{"formula": "m-HfO2", "case": "B interstitial defect, net magnetization 0 μB (q = +3), 1 μB (q = +2), metastable geometry for q = +3", "xc": "DD-r²SCAN", "remark": "one charge is never the lowest (negative U); from an extrapolated curve; such values missed their lab check", "reorganisation energy λ for q = +2, starting at the q = +3 equilibrium geometry [eV]": 1.80, "SHR in charge state +2, from the geometry of charge state +3": 37}